Calculations on a single Ru adatom on Si(111), with one Cl on each top Si atom with r2SCAN+rVV10 (remark: the adatom is metastable, as it's lower once it enters or rearranges the surface; it lies within the top layers, so is no ordinary adatom; may depend on the cell and k-mesh) yield a d(ad–Si), shortest, most stable site of 2.32 Å, an adatom height at the lowest-energy site, relative to the outermost atom of the clean surface of -1.97 Å, a Bader partial charge at the energetically preferred site of -0.85 e and a magnitude of the adatom's Hirshfeld magnetic moment (spin only) at the lowest-energy site of 0.12 μ_B.
With r2SCAN+rVV10, we obtain for Ni/NiSi(010) (single adatom, clean surface, Pnma setting with b shortest) (remark: the thin slab distorts; the surface is metastable, as it has a lower form) a d(ad–Si), shortest, most stable site of 2.23 Å, an adatom height at the lowest-energy site, relative to the outermost atom of the clean surface of 0.41 Å, a Bader partial charge at the energetically preferred site of -0.36 e and a magnitude of the adatom's Hirshfeld magnetic moment (spin only) at the lowest-energy site of 0.00 μ_B.